Computed values

non-crystalline Si–O (33.3 at.% Si and 66.7 at.% O), As incorporated on the Si site (As(Si)), arithmetic mean over sites by HSE (remark: this method missed its lab check; a learned potential made the glass; HSE06 spreads holes too much in silica) -> vertical level above valence band (charge +1 to 0) 6.53 eV, vertical level below conduction band (charge +1 to 0) 0.97 eV, vertical level above valence band (charge 0 to +1) 1.14 eV, vertical level below conduction band (charge 0 to +1) 6.35 eV, vertical level above valence band (charge 0 to -1) 5.93 eV, vertical level below conduction band (charge 0 to -1) 1.56 eV